Computed values

## TaN (P-62m), Cu on Ta's site, the lowest of the inequivalent sites
optB86b-vdW on r2SCAN geometries results
remark: not checked against measurements; may not be converged with the cell's size
dissolution energy of Cu with elemental bulk Cu and Ta as reference states: 3.37 eV